DFT results

Q: What does r2SCAN with HSE06 band edges give for Y vacancy in double perovskite Ba2YSbO6 (space group Fm-3m)?
A: The unpaired-electron count n_unp at a net charge of 0 is 1 and the unpaired-electron count n_unp at a net charge of -1 is 0.00.

Q: What does r2SCAN with HSE06 band edges give for an O self-interstitial (O_i) in Cd3SiO5 (cadmium oxyorthosilicate) (space group P4/nmm, no. 129)?
A: The unpaired-electron count n_unp at a net charge of -2 is 0.00.

Task: estimate the r2SCAN+rVV10 with HSE06 band edges result for interstitial H in MgMoTeO6 (space group P21212).
Answer: unpaired-electron count n_unp at a net charge of -1 2

Q: What does r2SCAN with HSE06 band edges give for a vacancy on the H sublattice (VH) in Ca(OH)Cl (calcium hydroxide chloride) (space group P63mc, no. 186)?
A: The unpaired-electron count n_unp at a net charge of +1 is 0.00.